DFT results

According to harmonic transition-state theory on RPBE//rev-vdW-DF2, the reaction Ru(PhEt)(chd)* → Ru(PhEt)* + chd* on Ru(10-15) precovered with 5.9 CO per nm² (1.69 nm² cell, PhEt: ethylbenzene, chd: 1,3-cyclohexadiene) (remark: the barrier may be far too high, as the path may not begin at the reactant's lowest pose; the barrier may be far too high, as the top wasn't joined to the reactant; no saddle, as the path falls straight to the products; may be too fast, as any rise to the separated fragments isn't counted) has a log10 γ (reaction probability per gas-phase collision with the surface, no blocking by the layer, 300 °C) of -14.3.